Calculated properties

| compound | system | theory | remark | U_eff (q = 0) [eV] | U_eff (q = -1) [eV] | U_eff (q = -2) [eV] |
|---|---|---|---|---|---|---|
| Hf₁₈.₁₈Si₁₈.₁₈N₁₈.₁₈O₄₅.₄₅ glass (at.%) | nitrogen self-interstitial (Nᵢ), mean over sites | hybrid DFT (HSE06) | this method failed its lab check in oxides; a learned potential made the glass | 0.27 | 0.59 | -0.90 |